DFT results

According to r²SCAN+U, MnCrV4O12 in P1, No. 1 has a critical temperature for antiferromagnetic order of 63 K, a mean-field estimate of the ordering temperature of 160 K, an asymptotic Curie temperature of 63 K, a magnon band width of 123 meV, a maximum magnon velocity of 1.3 km/s and a lowest magnon velocity of 0.46 km/s.